DFT results

At the r²SCAN+rVV10 level, the etch step (*O)SiF(CH3)2 + HF(g) → *OH + SiF2(CH3)2(g) (HF breaking the last Si-O back bond) on (101) surface of α-cristobalite SiO2 with a single-silanol density of 4.9 nm⁻² (supercell cross-section 1.63 nm²) shows a Si-F distance at the transition state (a bond that the reaction forms) of 1.92 Å, a O-H distance at the transition state (a bond that the reaction forms) of 1.11 Å, a fluorine–hydrogen separation in the transition state for the bond that breaks of 1.27 Å, a silicon–oxygen separation in the transition state for the bond that breaks of 1.79 Å and a ν_imag(TS) (lower bound) of 535 cm-1.